Computed values

Calculations on the CH<sub>3</sub>C(C)NH adsorbate on Rh(111) with RPBE//rev-vdW-DF2 (remark: the same calculation in rev-vdW-DF2 missed its lab check) yield a formation energy taking CH<sub>4</sub>(g), NH<sub>3</sub>(g) and H<sub>2</sub>(g) as reference states of 4.02 eV.
Calculations on interstitial O in amorphous InGaZnO4 (at a site where it rests at charge 0 as a peroxide ion, with O bonded to In at 2.15 Å, Ga at 2.20 Å, In at 2.30 Å, and O bonded to Ga at 1.95 Å, Zn at 2.13 Å, Fermi level at the conduction band minimum, against ½O2) with DFT (r2SCAN) (remark: a learned potential made the glass; not checked against measurements, and a related check on crystals missed; a single hole may be bound too weakly; one site in one model; includes a lasting rearrangement of the glass) yield a formation energy in charge state -1 of 0.46 eV.
Calculations on the CHCO adsorbate on Ru(10-15) with optB88-vdW//rev-vdW-DF2 (remark: the same calculation in rev-vdW-DF2 missed its lab check) yield a formation energy taking CH<sub>4</sub>(g), H<sub>2</sub>O(g) and H<sub>2</sub>(g) as reference states of 1.81 eV.
With r²SCAN+rVV10//rev-vdW-DF2, we obtain for the CNH<sub>2</sub> adsorbate on Mo(321) (remark: the same calculation in rev-vdW-DF2 missed its lab check) a formation energy taking CH<sub>4</sub>(g), NH<sub>3</sub>(g) and H<sub>2</sub>(g) as reference states of 0.44 eV.